DFT results

Rh2NiAl3 in P4/mmm, (110) surface, 4.2 Å film | HSE | work function: 4.79 eV
Ag4Cl2IBr in I-4 | GGA-PBEsol (remark: doubtful) | ⟨ε∞⟩: 4.781 | isotropically averaged refractive index n(λ → ∞): 2.187
WRh3Al2 in P4/mmm | HSE12s | V/N: 13.4 Å³ per atom
beta1-Cu3Al in Fm-3m, point defect Pd_{Al}, dopant: Pd, 12.5% | TM (remark: doubtful: the cell isn't fully relaxed) | D(E) averaged from about 0.4 eV below to about 0.4 eV above EF: 0.273 states/eV per atom
Nb3VN5 in Cm | r²SCAN | crystallographic density Dx: 6.825 g/cm^3 | average nearest-neighbor distance ⟨dNN⟩: 2.056 Å | lattice parameter a: 9.594 Å | b-axis lattice constant: 4.218 Å | length of lattice vector c: 6.774 Å | cell angle beta (conventional cell): 134.8 °
pyrochlore Gd2Zr2O7, point defect Cl_{O} (next to 4 Gd), substituted fraction x = 1/28 | GGA-PBEsol | lattice parameter a: 10.69 Å | doped-site bond distance d_avg, averaged over the 4 nearest neighbours: 2.641 Å | relative change in volume per atom: 5.297 %
WVS4 in Pmma, nanosheet, 2-layer | DFT-LDA | work function: 6.15 eV
K2LiCrF6 in Fm-3m | GGA-PBEsol | highest spin moment of any atom: 2.780 μ_B
B1 InP, point defect Ag_{In}, dopant: Ag, 3.7% | SOGGA (remark: doubtful) | D(E) averaged from about 0.4 eV below to about 0.4 eV above EF: 0.428 states/eV per atom
Ti2Ir2NiCuGa2 in P-4m2, point defect Ti_{Cu}⁰, 32-atom cell, chemical potentials of the pure elements | GGA-PBEsol | formation enthalpy: -0.72 eV
BaSr3Sn2O8 in Amm2 | rigid-ion Morse (force field) | K0: 107 GPa
CsNaHgF6 in P312 | GGA-PBEsol | formation energy from the elements: -1.76 eV/atom
In2Al3P3Sb2(11-20) in R3m, 4.2 Å thick film | DFT-LDA | E_vac − E_VBM: 5.61 eV
Sr4Te3 in R-3m, point defect Te_{i}⁰, 28-atom cell, Sr-rich growth conditions | GGA-PBEsol (remark: doubtful) | formation enthalpy: -0.14 eV
Cu3VS2Te2 in Cmm2, point defect Cu_{S}⁰, 32-atom cell, chemical potentials of the pure elements | SevenNet-0 (machine-learned potential) | formation enthalpy: 3.04 eV
In3P2As(100) in Pmn21, 10.5 Å thick film | r²SCAN | E_vac − E_VBM: 5.30 eV
MAX-phase Zr2InN, point defect W_{Zr}, dopant: W, 25% | AM05 | D(E) averaged from about 0.4 eV below to about 0.4 eV above EF: 0.467 states/eV per atom
Fe4Ge(110) in I4/m, 4.4 Å thick film | r²SCAN | D(E) averaged from about 0.2 eV below to about 0.2 eV above EF: 0.847 states/eV per atom | spin polarisation near the Fermi level: -50.30 % | highest spin moment of any atom: 2.964 μ_B
Bi3AsS3(010) in P21/m, 4.1 Å thick film | HSE | calculated energy gap: 1.48 eV
NbRhNi(010) in Amm2, 7.2 Å thick film | HSE | D(E) averaged from about 0.2 eV below to about 0.2 eV above EF: 0.651 states/eV per atom
CoIn(10-10) in P6/mmm, 10.4 Å thick film | HISS | work function: 3.91 eV
GaGe2Sb in I-42d, point defect Li_{i}⁰, 32-atom cell, chemical potentials of the pure elements | r²SCAN+SOC (remark: doubtful: it includes the strain energy of another functional's geometry) | formation enthalpy: 0.01 eV
ZrNiCuAl in P-6m2 | GGA-PBEsol | D(E) averaged from about 0.2 eV below to about 0.2 eV above EF: 0.624 states/eV per atom | Voigt–Reuss–Hill shear modulus: 70.06 GPa | isotropic Young's modulus in the Voigt–Reuss–Hill (VRH) scheme: 182.0 GPa | elastic tensor component C11: 257.7 GPa | elastic tensor component C12: 105.2 GPa | elastic tensor component C13: 94.43 GPa
BaCu3InS4 in Ama2, point defect Ge_{In}, substituted fraction x = 1/4 | PET-OMAD-S (machine-learned potential) | substitutional energy: 0.97 eV